Task: estimate the AM05 result for half-Heusler NiTiSb.
Answer: lowest optical phonon at the zone centre (negative if imaginary) 215.1 cm⁻¹

Task: estimate the DFT (PBE) result for MoRu (#187) ((0001)-plane biaxial strain: -2.4%).
Answer: lowest optical phonon at the zone centre (negative if imaginary) 137.7 cm⁻¹

Task: estimate the DFT (PBEsol) result for Cd<sub>4</sub>S<sub>3</sub>Te (#156).
Answer: lowest optical phonon at the zone centre (negative if imaginary) 22.94 cm⁻¹

Task: estimate the PET-OMat-S (machine-learned potential) result for TlLiNiF<sub>4</sub> (#107).
Answer: lowest optical phonon at the zone centre (negative if imaginary) 33.13 cm⁻¹